According to r²SCAN+rVV10, the point defect Br_Te (next to 3 Sc) in trigonal Sc₂GeSb₂Te₇ [P-3m1, No. 164] (1/21 substitution) has a substitution energy of -0.50 eV.
At the N12 level, the (11-20) surface of KCdSbCl6 [P312] (6.8 Å film) shows an ionization potential of 7.11 eV.
At the LDA level, the (0 1 0) monoclinic Tl₂NaKO₂ surface [Cm, No. 8] (7.1 Å thick film) (remark: doubtful: it includes the strain energy of another functional's geometry) shows a surface energy of 0.33 J/m2.
According to mTASK, monoclinic ordered CsI₀.₅Br₁.₅ [Cm, No. 8] (remark: doubtful) has a hole mass (harmonic mean over directions) of 2.951 m_e.
At the GGA-PBEsol level, the (1 1 0) cubic W₃V surface [Fm-3m, No. 225] (6.6 Å thick film) (remark: doubtful) shows a density of states within about 0.2 eV of the Fermi level of 1.060 states/eV per atom.
At the r²SCAN level, the point defect Au_Pd (site 3 of 3) in tetragonal InPd₄La₂Si₃ [P-4m2, No. 115] (1/16 substitution) shows a lattice constant a of 4.316 Å, a lattice constant c of 10.44 Å, a mean distance from the doped site to its 5 nearest neighbours of 2.674 Å and a change in volume per atom of 0.414 %.
At the HISS level, Au substituting for Zn in ZnWO4 [P2/c] (1 in 4) shows a computed gap between filled and empty levels of 2.176 eV, a net spin moment of the cell of 1 μB and a largest spin moment on one atom of 0.617 μB.
At the mBEEF level, the point defect Y_Hf in tetragonal Zr₂HfSc [P4/mmm, No. 123] (1/8 substitution) (remark: doubtful: it includes the strain energy of another functional's geometry) shows a substitution energy of 0.17 eV.
At the r²SCAN level, the point defect Fe_Co in tetragonal CoRu₃Y₂Si₄ [P-4m2, No. 115] (1/4 substitution) shows a substitution energy of 0.68 eV.
At the GGA-PBEsol level, a neutral Mg-on-Sc antisite in MgScZr2 [Pmm2] (32-atom cell, from the pure elements) shows a formation energy of 0.22 eV.
According to r²SCAN+rVV10, the (1 0 1) tetragonal Ni₂Rh₄Ti₂B surface [I4/mmm, No. 139] (4.4 Å thick film) has a density of states within about 0.2 eV of the Fermi level of 1.294 states/eV per atom.
According to GGA-PBEsol, the point defect V_Ag (q = 0) (site 5 of 5) in monoclinic Ag₇Te₃Se [Cm, No. 8] (33-atom host supercell) has a density of states within about 0.4 eV of the Fermi level of 0.402 states/eV per atom.